Simulation summary

1. intermetallic NbRuPdPt (Pmmm): r2SCAN elastic shear modulus 132 GPa, Young's modulus 338 GPa, Poisson coefficient 0.29, density 13.7 g cm⁻³, bulk modulus B 263 GPa, AU 0.33
2. Mg6IrAg2 (P-3m1): r2SCAN formation energy per atom -0.16 eV/atom